Q: What does r2SCAN give for Pd8Sb2Se (C2/m)?
A: The closest Pd–Se contact distance is 2.55 angstrom and the closest Pd–Sb contact distance is 2.60 angstrom.

Q: What does r2SCAN+rVV10 give for C9H18Cl2N6OS (P-1)?
A: The closest H–Cl contact distance is 2.08 angstrom.